Calculated properties

| Formula | Case | Functional | Remark | out-of-plane polar offset Δz(cation–anion) at cation plane 13 [Å] | out-of-plane polar offset Δz(cation–anion) at cation plane 14 [Å] | out-of-plane polar offset Δz(cation–anion) at cation plane 15 [Å] | out-of-plane polar offset Δz(cation–anion) at cation plane 16 [Å] | out-of-plane polar offset Δz(cation–anion) at cation plane 17 [Å] |
|---|---|---|---|---|---|---|---|---|
| tetragonal P4mm PbTiO3(001) ferroelectric capacitor with Al(001) electrodes under short-circuit boundary conditions | 17 cation planes thick, ending in TiO2, fcc Al strained to fit the film, abrupt single-domain model, planes counted from the interface that the polarization points away from | r²SCAN+rVV10 | not checked against measurements | 0.29 | 0.35 | 0.23 | 0.29 | 0.07 |
| shorted BaTiO3 FeCAP (P4mm phase, (001) orientation) with SrO-terminated SrRuO3(001) on both sides | 17 cation planes thick, ending in TiO2, cubic perovskite SrRuO3 strained to fit the film, abrupt single-domain model, with Zr in place of all the outermost cations at its top interface, polarized toward the top interface, planes counted from the interface that the polarization points away from | r²SCAN+rVV10 | not checked against measurements | 0.12 | 0.10 | 0.11 | 0.11 | 0.20 |
| shorted BaTiO3 FeCAP (P4mm phase, (001) orientation) with SrO-terminated SrMoO3(001) on both sides | 17 cation planes thick, ending in TiO2, cubic perovskite SrMoO3 strained to fit the film, abrupt single-domain model, planes counted from the interface that the polarization points away from | r²SCAN+rVV10 | not checked against measurements | 0.09 | 0.06 | 0.06 | 0.03 | -0.01 |
| TiN(001)/P4mm-PbTiO3(001)/TiN(001) capacitor under short-circuit boundary conditions | 17 cation planes thick, ending in PbO, rock-salt TiN strained to fit the film, abrupt single-domain model, planes counted from the interface that the polarization points away from | r²SCAN+rVV10 | not checked against measurements; the electrode is strained by up to 8.1% | 0.46 | 0.33 | 0.42 | 0.31 | 0.29 |
| tetragonal P4mm PbZr0.5Ti0.5O3(001) ferroelectric capacitor with Cu(001) electrodes under short-circuit boundary conditions | 17 cation planes thick, ending in PbO, ordered alloy, fcc Cu strained to fit the film, single domain, planes counted from the interface that the polarization points away from | r²SCAN+rVV10 | not checked against measurements; an interface reacted | 0.48 | 0.36 | 0.47 | 0.36 | 0.58 |
| short-circuited capacitor of tetragonal P4mm BaTiO3(001) with Rh-terminated RhAl(001) electrodes | tFE = 17 cation layers, TiO2-terminated, RhAl (CsCl type) strained to the FE lattice, sharp interfaces, single domain, layer index starting at the interface at the tail of P | r²SCAN+rVV10 | not checked against measurements; the electrode is strained by up to 5.7% | 0.11 | 0.08 | 0.09 | 0.07 | 0.09 |